| Crystal | System | Theory | Remark | Result |
|---|---|---|---|---|
| reaction N2* → 2 N* on Ni-terminated δ-Ni2Si(100) (axes b < a < c) | - | optB88-vdW//rev-vdW-DF2 | the same calculation in rev-vdW-DF2 missed its lab check; a much lower path may exist | activation energy from the adsorbed reactant 2.55 eV; transition-state energy relative to the gas-phase reactant 1.67 eV |
| CH3 adsorbed on Si-terminated IrSi(011) (axes b < a < c) | - | detailed balance with unit sticking on rev-vdW-DF2 | this method missed its lab check on binding energies | base-10 logarithm of the desorption rate constant in s⁻¹ at 200 °C -11.3; base-10 logarithm of the desorption rate constant in s⁻¹ at 300 °C -6.6; base-10 logarithm of the desorption rate constant in s⁻¹ at 400 °C -3.3 |
| splitting of cyclo[CH(SiCl)CHCHCHCH]* into cyclopentadienyl* and SiCl* on C54-type TiSi₂(111) with Si termination | - | rev-vdW-DF2 | this method missed its lab check | activation energy from the adsorbed reactant 0.78 eV |
| hydroxylated wurtzite ZnO(0001), with 5.6 bridging OH per nm² | reaction O-H* + ZnMe2 → O-ZnMe* + CH4 (first ligand exchange), 1.08 nm² cell | r2SCAN+rVV10 | the polar slab has an unscreened field | r(Zn-O), bond formed, in the product geometry 1.85 Å |